When the mean spectrum of 8 random O atoms in amorphous In-Ga-Zn oxide (In:Ga:Zn = 3:2:1) (defect-free, quenched sample 6, 1 eV broadening, energy scale calibrated to ZnO's measured peak) is calculated with r2SCAN with half a core hole (remark: not checked against measurements; a learned potential made the glass), the peak cross-section of the O K-edge absorption (1st of 2 peaks) is 0.86 Mb and the peak cross-section of the O K-edge absorption (2nd of 2 peaks) is 0.80 Mb.
When S on O's site in monoclinic ZrO2 (space group P21/c) (charge +3, spin 1/2, on the O site with 3 Zr at a mean 2.09 Å, about C1 symmetry, nucleus: Zr with 7 O at 2.02 to 2.38 Å, 3.46 Å from the atom with the most spin) is calculated with DD-PBE0 on HSE06 geometries (remark: this charge is never the stable one; the isotropic part is numerically unsure by about 3 MHz; the isotropic part lacks core polarization), the isotropic ⁹¹Zr hyperfine coupling a is -5.71 MHz.